Within r2SCAN on r2SCAN+rVV10 geometries, intact adsorbed BuOH on low-cristobalite SiO2 (101) facet terminated by single silanols at 4.9/nm² (adsorbed at an areal density of 0.61/nm²) is found to have a change in vacuum level on adsorption (after minus before) of -0.36 eV.